Within PBEsol ΔSCF on r2SCAN+rVV10 geometries, a C atom (bonded to 3 H and In; one of 2 alike) of intact adsorbed InMe3 on fluorinated monoclinic HfO$_2$(-111) surface (18.3 F/nm²) (adsorbed at an areal density of 0.76/nm²) (remark: its lab check passed, but had no case like this; the surface is metastable, as it has a lower form; partly dissociated, with a bond stretched by over 18%; at best metastable, as a reacted form is lower; a bond of the surface opens) is found to have a C 1s core-level binding energy (CLBE, from the surface's pre-adsorption vacuum level, aligned to one measured peak) of 290.53 eV.